Computed values

crystal	space group	system	theory	remark	result
sphalerite-type Al0.67Sc0.33N with 8.33% Mg occupancy of the cation sites and 8.33% O occupancy of the anion sites	-	zero external stress, random alloy modelled by one Al28Sc16Mg4N44O4 SQS	r2SCAN	not checked against measurements	total energy difference with respect to the wurtzite phase 116.4 meV per formula unit
Al1 Ru1	#221	freestanding NW (wire axis ∥ [110], D = 1.2 nm), 36 atoms/cell, cell formula Al18Ru18	r2SCAN	-	proportion of bulk bonds up to 3.1 Å long missing from the unrelaxed as-cut structure 22 %; fraction of undercoordinated atoms in the ideal bulk-cut structure 67 %
SiH3SiH2* on Si-terminated CoSi2(111) precovered by CH2CHCH2* at 6.3 nm⁻²	-	cell cross-section 1.12 nm^2	r2SCAN+rVV10//rev-vdW-DF2	the same calculation in rev-vdW-DF2 missed its lab check on clean surfaces; the surface itself rearranges; the layer rearranges into a higher form than its reference, and a lower one may exist; the search may have missed a lower arrangement of the layer	E_form using SiH4 gas and H2 gas as references 0.81 eV
extra H atom at an interstitial site near the amorphous Al2O3/amorphous InGa3Zn2O8 interface	-	5.7 Å inside a-Al2O3 from interface 2, coordinated by 1 O (q = +1) or 2 Al (q = -1)	HISS	one site in one model; one charge is only metastable; the same calculation in HSE06 missed its lab check	defect level (+1/0) above E_V of a-InGa3Zn2O8 6.30 eV